Compound	Symmetry	Theory	Calculated bandgap [eV]
ZnBeSi2N4	No. 82	HSE06	4.79